DFT results

With DFT (r2SCAN), we obtain for a Ga atom (with a share of the trapped electrons; neighbours O at 1.86, 1.87 and 1.88 Å; nearest metal Ga at 2.40 Å; 2.53 Å from the defect) at an O vacancy holding one H (charge -1; as H on metal; the missing O was bonded to 1 In and 2 Ga; nearest metals Ga at 1.6 Å, In at 2.1 Å, Ga at 2.5 Å, Zn at 3.4 Å and In at 3.5 Å) in amorphous InGaZnO₄ with a low mass density of 5.53 g cm⁻³ (remark: such values missed their lab check; a learned potential made the glass; metals trap two of the electrons, and in HSE06 such forms are almost never as stable as charge +1; includes a lasting rearrangement of the glass) a gallium-71 quadrupolar coupling C_Q of 17.4 MHz and a quadrupole asymmetry parameter η of 0.71.